Simulation summary

When a wurtzite-phase Zn0.67Mg0.33O(0001) layer between two rhodium (111) contacts held at the same potential (fcc rhodium constrained to the film's in-plane cell, ordered alloy 8 cationic layers thick with minority cations along zigzag chains, one domain, sharp interfaces, polarization directed away from the electrode next to the first layer) is calculated with r2SCAN+rVV10 (remark: not checked against measurements), the DOS at the Fermi level in cation layer 1 is 0.027 per eV per cation, the DOS at the Fermi level in cation layer 2 is 0.0017 per eV per cation, the DOS at the Fermi level in cation layer 3 is 0.00018 per eV per cation, the DOS at the Fermi level in cation layer 4 is 3.7e-05 per eV per cation, the DOS at the Fermi level in cation layer 5 is 5.6e-05 per eV per cation and the DOS at the Fermi level in cation layer 6 is 0.00058 per eV per cation.
We ran RPBE on TiAl [P4/mmm] (L10 structure, in tension along [110], other stresses relaxed) and found that its true tensile stress at 1% strain is 1.42 GPa, its true tensile stress at 2.5% strain is 3.37 GPa and its true tensile stress at 5% strain is 5.91 GPa.